Calculated properties

Crystal	Space group	System	Method	Remark	Result
bare, unpassivated (-111) surface of the monoclinic polymorph of ZrO2	-	C atom (in C2H5; bonded to 2 H and C, and to Zr of the surface; C-C 1.53 Å, C-surface Zr 2.39 Å) of the adsorbed product of the step ZnEt* → Zn* + Et* (earlier: ZnEt2 dissociates at its bond to Et), coverage 0.75 per nm²	r²SCAN ΔSCF on r²SCAN+rVV10 geometries	its lab check passed, but had no case like this; the product may have lower forms	C 1s core-level binding energy (CLBE, from the surface's pre-adsorption vacuum level, aligned to one measured peak) 288.10 eV
[RuO(C2O4)(H2O)3] (solvent: water)	-	octahedral, triplet, ligand bound by 2 carboxyl O; ligand, in any protonation state: oxalate	B3LYP-D4/C-PCM with no outer waters	-	highest harmonic vibrational frequency 3808 cm-1
*RhCl(CO)2 → *Rh(CO)2 + *Cl on NH*-precovered Rh(211), 7.5 NH* nm⁻²	-	1.07 nm² cell	r²SCAN+rVV10//rev-vdW-DF2	the same calculation in rev-vdW-DF2 missed its lab check on clean surfaces' barriers; the layer rearranges into a higher form than its reference, and a lower one may exist; the slab's lower magnetic state isn't used	ETS relative to the gas-phase reactant -3.62 eV
slab model of the tetragonal Hf0.5Zr0.5O2 (001) surface (P42/nmc, free-standing, 6 cation layers)	-	indexed on a 3.6 × 3.6 × 5.2 Å cell, Hf and Zr in alternate planes, with 2 × (O replaced by NH) on each face per 26 Å² cell	LDA on r²SCAN+rVV10 geometries	not checked against measurements; the bare film is only metastable; it may have no barrier to the lower form; only metastable	reaction energy relative to the bare film per O replaced by NH, with NH3 consumed and H2O released (negative if favorable) 1.045 eV
the reaction MoCp2Cl2* → Mo(cyclo[CCHCHCHCH])CpCl2* + H* on Mo(110) precovered with 11.4 Si per nm²	-	1.75 nm² cell	r²SCAN+rVV10//rev-vdW-DF2	the same calculation in rev-vdW-DF2 missed its lab check on clean surfaces' barriers; the surface itself rearranges	forward barrier Ea,fwd, referenced to the adsorbed reactant 1.21 eV; ETS relative to the gas-phase reactant -0.27 eV
AlCl3* → AlCl2* + Cl* on Br-precovered Al/Sc-terminated Al3Sc(111) (7.7 Br/nm²)	-	1.16 nm² cell	harmonic transition-state theory on RPBE//rev-vdW-DF2	the saddle has no imaginary mode on a rigid slab; may be too fast, as any rise to the separated fragments isn't counted	log₁₀ of the forward rate constant kf (s⁻¹) at 200 °C -12.5; log₁₀ of the forward rate constant kf (s⁻¹) at 300 °C -8.3; log₁₀ of the forward rate constant kf (s⁻¹) at 400 °C -5.3; log10 of the probability of reaction per impinging gas molecule at 300 °C, provided the layer does not block it -25.5
gas-phase dissociative ionization e⁻ + BMe2(NC4H8) → BMe(NC4H8) + CH3⁺ + 2 e⁻	-	ligand: pyrrolidino	B2GP-PLYP-D3(BJ)//ωB97X-D3(BJ)	not checked against measurements	thermodynamic energy threshold E_thr at 0 K 14.08 eV
Q³ α-cristobalite SiO2(101) surface (4.9 SiOH nm⁻²)	-	band of the Hf-Cl stretch of Cl bonded to Hf (mixed with the motion of the slab's own bonds; 3 modes per cell) at the reacting site after the step Al-O-H* + HfCl4 → Al-O-HfCl3* + HCl (earlier: AlMe3 monomer binds at O-H and loses Me as CH4, then H2O replaces the grafted group's Me with OH, releasing CH4 (twice)), 1.6 nm² cell	r²SCAN+rVV10	not checked against measurements; the product may have lower forms; less sure, as it couples to atoms that were held	IR band intensity per simulation cell (electric field along the surface normal) 36 km/mol
CHCCCH adsorbed on Al/Ru-terminated RuAl(110)	-	-	detailed balance with unit sticking on optB88-vdW//rev-vdW-DF2	the same calculation in rev-vdW-DF2 missed its lab check on binding energies	desorption rate constant at 200 °C, log10(k/s⁻¹) -22.2; desorption rate constant at 300 °C, log10(k/s⁻¹) -15.1; desorption rate constant at 400 °C, log10(k/s⁻¹) -10.1
silicon (Si)	Fd-3m	Cu on Si's site at the 90° Shockley partial, Burgers vector 1/6⟨112⟩, line along ⟨110⟩, glide plane (111), core structure: glide set, with the double-period reconstruction, one defect per 15.4 Å of line	HSE06 on r²SCAN geometries	the same calculation in r2SCAN missed its lab check	binding energy to the dislocation in charge state -1 (positive = attractive) 1.51 eV; binding energy to the dislocation in charge state +1 (positive = attractive) 1.36 eV
amorphous In-Ga-Zn oxide (In:Ga:Zn = 1:2:1)	-	Ga atom (bonded to 4 O; 3.19 Å from the defect) at an O vacancy holding one H (charge +1; as H on metal; the missing O was bonded to 1 In, 1 Ga and 1 Zn; nearest metals Ga at 1.8 Å, Zn at 2.3 Å, In at 2.6 Å, Ga at 3.2 Å and Zn at 3.3 Å)	r²SCAN	such values missed their lab check; a learned potential made the glass	⁷¹Ga quadrupolar coupling constant C_Q -9.2 MHz; asymmetry parameter of the nuclear quadrupole interaction 0.50
GaAlAs2 (P-4m2) with Si on 6.25% of the As sites (1.4×10²¹ cm⁻³)	-	ordered alloy, periodic array of neutral dopants, at the undoped r2SCAN lattice, no spin-orbit coupling	LAK on r²SCAN geometries	not checked against measurements	ratio of doped to pristine band group velocity at the Fermi level, with supercell folding corrected for 1.02; spectral weight of the band crossing EF after unfolding 72 %; relative Si weight in the band's Fermi-surface states 12 %; projected weight of the undoped band on the atom to be replaced, at the Fermi surface 4.7 %
N on O's site near the interface of amorphous HfO2 on amorphous InGaZn4O7	-	6.5 Å into the amorphous InGaZn4O7 from interface 2, at a site bonded to 1 Ga + 1 In + 2 Zn	HISS	one site in one model; includes a wider rearrangement of the stack; not converged with the cell's size; an unsure charge correction; the same calculation in HSE06 missed its lab check	disproportionation energy U_eff for 2 D^q → D^(q+1) + D^(q−1), q = +4 -0.74 eV; disproportionation energy U_eff for 2 D^q → D^(q+1) + D^(q−1), q = +3 -0.19 eV; disproportionation energy U_eff for 2 D^q → D^(q+1) + D^(q−1), q = +2 0.47 eV
bare W(110) substrate	-	ordered monolayer of the phosphonic acid C11H23O3P (R-PO(OH)2 → RPO3H* + ½ H2, R = undec-10-enyl), 4.72 molecules per nm², 1 per cell	rev-vdW-DF2	this kind of calculation missed its lab check; such changes were mostly too negative	work function shift relative to the uncoated surface -2.77 eV
thermal ALD of MoSi2 on Si-terminated hexagonal MoSi2(10-11) from MoI4, then SiH4, then H2	-	doses: 10 Pa for 2 s then 100 Pa for 10 s then 100 Pa for 10 s, with 5 s purges	a mean-field microkinetic model on rev-vdW-DF2 (worse than guessing on published processes)	this model missed its lab check; growth from the precursor alone may be false; whether it grows is reversed if a metal atom can join or leave the film with one halogen; saturation is unsure, as dense layers rebuild the surface; rests on which adsorbates are assumed to crowd each other; the precursor may go on decomposing, so the real window may end far lower; the film may be impure; a dose's limit may be the assumed depth at some temperatures	lower limit of the ALD temperature window (scanned from 50 to 400 °C) 175 °C; highest temperature of the ALD window, scanned from 50 to 400 °C 175 °C
monoclinic P21/c ZrO2 with 3.12% cation-site Be doping and 1.56% of O sites vacant for charge compensation	-	clamped to the polar phase's (001) plane at 0% biaxial strain, in its own lowest orientation, one quasi-random Zr31BeO63 cell	r²SCAN	not checked against measurements	relative energy (polar Pca2_1 film = 0) -51.0 meV per formula unit